Computed values

Q: What does LDA give for C49-titanium disilicide?
A: The electronic DOS in a window of about ±0.2 eV centered on the Fermi energy is 0.260 states/eV per atom.

Q: What does PBE give for Si (silicon) [P6<sub>3</sub>/mmc]?
A: The electronic DOS in a window of about ±0.2 eV centered on the Fermi energy is 0.406 states/eV per atom.

Q: What does PBEsol give for MgHgZnSe3 [P3m1] (on the lattice of MgHgZnS3) (remark: doubtful)?
A: The electronic DOS in a window of about ±0.2 eV centered on the Fermi energy is 0.223 states/eV per atom.

Q: What does RPBE give for HfNi<sub>2</sub>Si<sub>2</sub> [I4/mmm] (biaxially strained by +1% in the (100) plane)?
A: The electronic DOS in a window of about ±0.2 eV centered on the Fermi energy is 0.538 states/eV per atom.